With HSE06 on r2SCAN geometries, we obtain for an O atom (bonded to 1 In, 1 Ga and 2 Zn; 3.42 Å from the defect) at an O vacancy holding one H (charge -1; as H on metal; the missing O was bonded to 1 Ga and 2 Zn; nearest metals Zn at 1.6 Å, Ga at 1.7 Å, Zn at 2.1 Å, Zn at 2.8 Å and Zn at 3.7 Å) in low-density amorphous InGaZnO$_{4}$ (5.24 g/cm³) (remark: such values missed their lab check; a learned potential made the glass; it may ionize in a larger cell; metals trap two of the electrons, and in HSE06 such forms are almost never as stable as charge +1) a ¹⁷O C_Q of 0.87 MHz. Calculations on one CH4 molecule in SiO$_{2}$ (amorphous, densified) (diffusion bottleneck of a single cell, in an Si8O8 ring, centered 1.65 Å from the closest atom of the guest-free glass, closest contact d(H–O) = 1.94 Å) with transition-state theory on r2SCAN+rVV10 (remark: not checked against measurements; the glass is a bond-switching model; uncertain by an order of magnitude or more; a real film may be far more permeable) yield a log10 permeability coefficient (mol m⁻¹ s⁻¹ Pa⁻¹) for that cell at 25 °C, dilute gas of -60.2, a log10 permeability coefficient (mol m⁻¹ s⁻¹ Pa⁻¹) for that cell at 200 °C, dilute gas of -43.8, a log10 permeability coefficient (mol m⁻¹ s⁻¹ Pa⁻¹) for that cell at 400 °C, dilute gas of -35.4 and a log10 permeability coefficient (mol m⁻¹ s⁻¹ Pa⁻¹) for that cell at 900 °C, dilute gas of -26.8.